Computed values

r2SCAN gives Co on Ni's site near Ni on Si's site in NiSi2 in Fm-3m (remark: not checked against measurements; the real crystal may never be dilute in its defects; probably only metastable against splitting into two defects) a formation energy referenced to Co substituting for Si of -1.00 eV. r2SCAN+rVV10 gives a freestanding HfO₂ membrane with (111) faces and 3 cation layers, derived from the polar oIII polymorph (Pca2_1) (polar axis c, with 4 × (O replaced by 2 F) on each face per 45 Å² cell) (remark: not checked against measurements; includes the effect of the field from its faces' net charge; it may have no barrier to the lower form; only metastable) an excess stress per surface in the direction of the 7.11 Å cell edge (positive values tensile) of -0.49 N/m, a surface excess stress per side of the slab, at right angles to the 7.11 Å cell axis (negative if compressive) of -0.22 N/m and a magnitude of the excess shear stress per face along the 7.11 Å cell edge of 0.14 N/m.